DFT results

* Ni₂LaB₆ in Immm, no. 71: r2SCAN meta-GGA shear modulus 138 GPa, Young's modulus 340 GPa